Calculated properties

| crystal | symmetry | system | method | softest optical mode frequency at q = 0 (negative if unstable) [cm⁻¹] |
|---|---|---|---|---|
| In6GaSb7 | R3m | - | PET-OMAD-S (machine-learned potential) | 20.96 |
| CuPt-ordered In0.5Ga0.5P | R3m | -3.6% biaxial strain parallel to (10-10), zero out-of-plane strain | GFN1-xTB (tight binding) | 35.53 |
| Zn6SSe5 | Cm | - | PET-OMAD-S+D3(BJ) (machine-learned potential) | 45.58 |
| 2H-CuInO2 | P63/mmc | - | PET-OMAD-S (machine-learned potential) | 26.86 |
| cesium silver indium chloride double perovskite | Fm-3m | - | GGA-PBE | 32.66 |
| ordered W0.375Mo0.625N | Cm | - | PET-MAD-S 1.6 (machine-learned potential) | -127.4 |
| SiC2 | P-3m1 | -1% biaxial strain in the (0001) plane | non-SCC DFTB (tight binding) | 227.2 |
| HgBe2STe2 | P3m1 | - | GGA-PBE | 25.83 |
| InGaAsSb | R3m | - | PET-OMat-S (machine-learned potential) | 40.89 |
| YSc4N5 | I4/m | - | GGA-PBEsol | 204.2 |
| Sc2Ge2Te5 | P-3m1 | - | rVV10 | -28.80 |
| Cu2GaAlO4 | P-3m1 | biaxial ε∥ = +1.2%, (10-10) plane | MACE-MPA-0 (machine-learned potential) | 64.33 |